Simulation summary

According to r2SCAN molecular dynamics, the recoil ejection of HfF from the surface of initially bare monoclinic HfO2(-111), then modified (O replaced by 2 F: 0.8 per nm²) (kick along the outward normal to the group HfF as a whole with ligands that it shared with its neighbours, which has 5 Hf-O, 1 Hf-F and 1 F-Hf bonds to the surface and whose Hf lies 1.23 Å below the highest atom, 1.31 nm² cell at 0 K, one trajectory after a recoil of 19.28 eV) (remark: may be off, as the trajectory didn't conserve energy well) has a magnetic moment summed over the atomic spheres of the HfF at 13.57 fs of 0.00 μ_B, a magnetic moment summed over the atomic spheres of the HfF at 24.88 fs of 0.00 μ_B, a magnetic moment summed over the atomic spheres of the HfF at 39.9 fs of 0.00 μ_B, a magnetic moment summed over the atomic spheres of the HfF at 56.87 fs of 0.00 μ_B, a magnetic moment summed over the atomic spheres of the HfF at 79.72 fs of 0.00 μ_B and a magnetic moment summed over the atomic spheres of the HfF at 109.13 fs of 0.00 μ_B.